compound & symmetry & theory & formation energy [eV/atom] \\
\hline
Cu₂Ir₃La & P6/mmm & r²SCAN & -0.38 \\
CsAuNH₃ & C2/c & r²SCAN & -0.35 \\
Mn₂SrC₂ & I4/mmm & r²SCAN & -0.08 \\
Al₂Au₆Pd & C2/m & r²SCAN & -0.28 \\